Compound; Symmetry; Method; Conduction-band effective mass [m₀]
NbO₈ScSi₂; I4̄m2, tetragonal; RPBE; 2.01